With spin-polarised G₀W₀@r2SCAN (with r2SCAN+U's spin-orbit coupling added), we obtain for orthorhombic CrVO4 in Cmcm (start: r²SCAN) a band gap by G0W0 from r2SCAN with spin-orbit coupling of 3.32 eV, a splitting of the conduction edge between the spins by G0W0 from r2SCAN with spin-orbit coupling of 0.00 eV and a margin from the conduction edge up to the lowest empty d level by G0W0 from r2SCAN with spin-orbit coupling of 0.00 eV.

Calculations on Zn3Al2(0001) surface in R-3m, rhombohedral with DFT (r2SCAN) yield a work function of 4.30 eV.

Calculations on Zr3C2Bi in P6_3/mmc, hexagonal with r2SCAN+rVV10 yield a net magnetic moment of 0.00 μB/atom.

With Boltzmann equation in r2SCAN+rVV10, we obtain for RbCaAs in P4/nmm, tetragonal a share of the lattice thermal conductivity that is tunnelling between modes at 300 K by the Boltzmann equation in r2SCAN of 4.24 %, a ratio of the best direction's lattice thermal conductivity to the worst's at 300 K by the Boltzmann equation in r2SCAN of 2.13, a lattice thermal conductivity in its worst direction at 300 K by the Boltzmann equation in r2SCAN of 1.04 W/(m K), a mean width of the phonons, as a share of their frequency, at 300 K by the Boltzmann equation in r2SCAN of 2.90 % and a mean lattice thermal conductivity at 300 K by the Boltzmann equation in r2SCAN of 1.83 W/(m K).

Calculations on TiNb3O6(10-11) surface in R-3, rhombohedral with r2SCAN+U yield an ionization energy of 4.61 eV.

With r2SCAN+rVV10, we obtain for HgTeSe2(001) surface in P2_1, monoclinic an ionization energy of 5.21 eV.

Calculations on K4BeAs2 in R-3m, rhombohedral with hybrid DFT (HSE06) yield a lattice thermal conductivity along a at 300 K by the Boltzmann equation in HSE06 of 1.17 W/(m K), a lattice thermal conductivity along b at 300 K by the Boltzmann equation in HSE06 of 1.17 W/(m K), a lattice thermal conductivity along c at 300 K by the Boltzmann equation in HSE06 of 0.95 W/(m K), a free path beyond which half of the heat is carried at 300 K by the Boltzmann equation in HSE06 of 9.9 nm, a mean lattice thermal conductivity with one isotope of each element at 300 K by the Boltzmann equation in HSE06 of 1.10 W/(m K) and a share of the heat-carrying phonons' scattering that is by four-phonon collisions at 300 K by the Boltzmann equation in HSE06 of 15.2 %.

With PBE0, we obtain for X2-Dy2SiO5 (remark: 4f levels left out) a calculated least direct gap of 7.09 eV.

With DFT (r2SCAN), we obtain for ZnSc2S4 in Fd-3m, cubic an electronic permittivity of 6.79, a lowest optical vibration at Γ of 101 cm⁻¹, a highest vibration at Γ, with the longitudinal shift of 400 cm⁻¹ and a mean frequency of the polar vibrations of 217 cm⁻¹.

Calculations on the (150) surface of SrAgIn4 in Cmcm with DFT (r2SCAN) yield a surface energy of 0.61 J/m2.

Calculations on Au4Se5S in Pmmn with DFT (r2SCAN) yield a formation energy of 0.09 eV/atom.

With DFT (r2SCAN), we obtain for Sc4ZrN4 in C2/m, monoclinic a calculated band gap of 0.00 eV.

Calculations on GeSiTe3 in P2_1/c, monoclinic with hybrid DFT (HSE06) yield a calculated least direct gap of 1.46 eV.

Calculations on Hf2ZrSb in P4_2/mmc, tetragonal (spin-orbit: if heavy) with the bands' velocities (r2SCAN, with PBEsol's spin-orbit correction) yield a plasma energy in r2SCAN, with any correction for spin-orbit coupling of 4.16 eV.

With r2SCAN+U, we obtain for ZrWO4 in P2/c, monoclinic a calculated least direct gap of 1.87 eV.

With r2SCAN+rVV10, we obtain for CuInSiSe4 in I-4, tetragonal a lattice thermal conductivity along a at 300 K by the Boltzmann equation in r2SCAN of 4.43 W/(m K), a lattice thermal conductivity along b at 300 K by the Boltzmann equation in r2SCAN of 4.43 W/(m K), a lattice thermal conductivity along c at 300 K by the Boltzmann equation in r2SCAN of 6.23 W/(m K), a free path beyond which half of the heat is carried at 300 K by the Boltzmann equation in r2SCAN of 100.8 nm, a mean lattice thermal conductivity with one isotope of each element at 300 K by the Boltzmann equation in r2SCAN of 5.08 W/(m K) and a share of the heat-carrying phonons' scattering that is by four-phonon collisions at 300 K by the Boltzmann equation in r2SCAN of 13.0 %.

Calculations on Cs6VF12 in R-3 with DFT (r2SCAN) yield a density of 3.33 g/cm³, an energy above competing phases of 58 meV/atom, a cohesive energy of 3.80 eV/atom and a states at Fermi level of 0.42 per eV per atom.

With DFT (r2SCAN), we obtain for the (001) surface of CaZrMn4Si4 in P4/mmm a surface energy of 1.49 J/m2.

Calculations on Pr5Ir2O12 in C2/m with DFT (r2SCAN) yield a density of 7.44 g/cm³ and an energy above competing phases of -29 meV/atom.

Calculations on Ti2WSi2 in P4/mbm with DFT (r2SCAN) yield a width of the hyperbolic range of photon energy of 0.00 eV, a chroma C* of 2, a lightness L* of 75.6, a redness a* of -1, a yellowness b* of 1 and a least plasma energy over polarisations of 2.83 eV.

With DFT (r2SCAN), we obtain for the (10-10) surface of Ru2B3 in P63/mmc a surface energy of 2.67 J/m2.

With linear response in r2SCAN, we obtain for MgZn2-type TmRu2 an electron-phonon coupling λ of 0.92.

With hybrid DFT (HSE06), we obtain for chalcopyrite ZnSiP2 in I-42d a complexity factor of the holes in HSE06 of 1.1, a hole mass in HSE06, in the lightest direction of 0.42 mₑ, a hole mass in HSE06, in the heaviest direction of 0.50 mₑ, a least vertical distance from the holes' band to the next, near its edge, in HSE06 of 0.07 eV, an assured complexity factor of the holes in HSE06 of 1.1 and an assured density-of-states mass of the holes in HSE06 of 0.50 mₑ.

Calculations on the (001) surface of TiSCl in Pmmn with r2SCAN+rVV10 yield a surface energy of 0.15 J/m2.

With HSE06+D3, we obtain for Sm2InH2 in I4/mmm a density of 7.83 g/cm³ and an energy above competing phases of -37 meV/atom.

With DFT (r2SCAN), we obtain for A15 V3Ir a density of 10.65 g/cm³, an energy above competing phases of -148 meV/atom, a cohesive energy of 5.83 eV/atom and a states at Fermi level of 0.44 per eV per atom.

Calculations on RbThF5 in P2_1/c, monoclinic with PBE0 yield a calculated least direct gap of 9.98 eV, a density of 5.80 g/cm³ and an energy above competing phases of 14 meV/atom.

Calculations on Y4Pd3Al16(101) surface in P4/mmm, tetragonal with DFT-PBEsol yield a surface energy of 1.45 J/m2.

With hybrid DFT (HSE06), we obtain for Bi2O3 in Pccn a calculated least direct gap of 3.19 eV, a calculated band gap with spin-orbit coupling of 3.11 eV, a density of 8.06 g/cm³ and an energy above competing phases of -47 meV/atom. In the lab, Bi2O3 (phase not stated) shows a band gap of 2.8 eV (n-type electrode). In the lab, Bi2O3 (α (bismite), P21/c) shows a density of 9.371 g/cm³ (298 K, X-ray density). In the lab, Bi2O3 (β, tetragonal, P-421c) shows a band gap of 2.58 eV.

With AMSET without the carriers' screening of phonons (r2SCAN's bands fitted to HSE06's, with spin-orbit coupling), we obtain for Hg2ZnS3 in Cmc2_1, orthorhombic a share of polar phonons in the pure crystal's scattering of electrons at 600 K of 97 %, a ratio of the best axis's peak power factor with electrons at 600 K by AMSET to the worst axis's at that doping of 1.1, a peak power factor with electrons at 600 K by AMSET along the best axis of 3.3 μW/(cm K²), a conductivity with 10¹⁹ electrons per cm³ at 600 K by AMSET of 152 S/cm and a mobility with 10¹⁹ electrons per cm³ at 600 K by AMSET of 95 cm²/(V s).

With TASK, we obtain for La4Ga6O15 in Ima2, orthorhombic a calculated band gap of 4.86 eV.

Calculations on Mo3Re2C(210) surface in P4_132, cubic with DFT (r2SCAN) yield a surface energy of 2.92 J/m2.